- rhombohedral CsPbF3: r2SCAN, an upper bound E_nonpolar − E_polar 4.8 meV/atom, polarisation reversal barrier 4.8 meV/atom
- Ge5Sb2Se8 (Cm, No. 8): r2SCAN+rVV10, an upper bound E_nonpolar − E_polar 8.6 meV/atom, polarisation reversal barrier 8.6 meV/atom
- KNaSn2O3 (P1, No. 1): GGA-PBEsol E_nonpolar − E_polar 11.8 meV/atom, polarisation reversal barrier 16.3 meV/atom
- Cd5O4(OH)2 (P-3m1, No. 164): r2SCAN+D4 E_nonpolar − E_polar 0.0 meV/atom, polarisation reversal barrier 0.0 meV/atom
- KNbOBr4 (C2): r2SCAN+rVV10 E_nonpolar − E_polar 12.6 meV/atom, polarisation reversal barrier 12.6 meV/atom
- beta-SrAl2O4 (P63, No. 173): r2SCAN, an upper bound E_nonpolar − E_polar 3.0 meV/atom, polarisation reversal barrier 3.0 meV/atom
- K2TiO2F2 (Fmm2, No. 42): r2SCAN+rVV10, an upper bound E_nonpolar − E_polar 4.9 meV/atom, polarisation reversal barrier 4.9 meV/atom
- LiYF4 (P4/nbm, No. 125): r2SCAN, an upper bound E_nonpolar − E_polar 0.0 meV/atom, polarisation reversal barrier 0.0 meV/atom